Task: estimate the PBE+D3(BJ) result for a neutral Se-on-W antisite (next to 6 Se) in WSeTe (space group P-6m2) (24-atom cell).
Answer: average outward displacement of the defect's nearest neighbors 0.098 Å and largest host-atom relaxation distance 0.164 Å

Q: What does LAK give for a neutral C self-interstitial in calcite-type zinc carbonate (supercell size: 40 atoms, reference: pure elements) (remark: doubtful: it includes the strain energy of another functional's geometry)?
A: The defect formation energy is 5.33 eV.

Q: What does PBE+D2 give for a 2D sheet of Zn2PBr (space group R3m, rhombohedral) (1-layer) (remark: doubtful)?
A: The electron affinity (EA) is 3.69 eV.

Task: estimate the PBEsol result for thortveitite-type magnesium pyroarsenate(110) (5.1 Å thin film).
Answer: ionisation energy 7.67 eV

Task: estimate the HSE06@PBE result for LaSO(110) (space group Cmce, orthorhombic) (8.0 Å thin film).
Answer: electron affinity (EA) 1.36 eV

Q: What does r2SCAN+D3(BJ) give for an I substitutional in tellurium-I (substitution level 1/27) (remark: doubtful: it includes the strain energy of another functional's geometry)?
A: The substitution energy E_sub is 0.17 eV.

Q: What does r2SCAN+D3(BJ) give for Sb substituting for Se in 1T-HfSe2 (space group P-3m1) (1 in 18)?
A: The lattice parameter a is 3.754 Å, the unit-cell edge length c is 6.181 Å, the average bond length at the dopant site (3 nearest neighbors) is 2.877 Å and the relative change in volume per atom is -0.620 %.

Task: estimate the revPBE+D3(BJ) result for ilmenite-type lithium metaarsenate(11-20) (space group R-3, rhombohedral) (4.8 Å thin film).
Answer: ionisation energy 7.47 eV

Task: estimate the LDA result for a neutral N vacancy (next to 1 Ge and 2 Si) in Ge3Si3N8 (space group R3) (28-atom cell, from the pure elements).
Answer: defect formation energy 4.53 eV

Q: What does PBEsol give for a neutral vacancy on the Si sublattice (next to 9 Si, 3 Ti and 2 W) in TiWSi4 (space group F222, orthorhombic) (supercell size: 36 atoms)?
A: The average outward displacement of the defect's nearest neighbors is -0.045 Å and the largest host-atom relaxation distance is 0.162 Å.

Task: estimate the vdW-DF-C09 result for MgSn2Br6(10-10) (space group P-31m, trigonal) (12.2 Å thin film).
Answer: ionisation energy 5.78 eV

Task: estimate the PBE+D3(BJ) result for Cs4Si2As3P (space group Cm, monoclinic) (remark: doubtful: it includes the strain energy of another functional's geometry).
Answer: formation energy referenced to the Ibam phases of Cs2SiP2 and Cs2SiAs2 1.173 meV/atom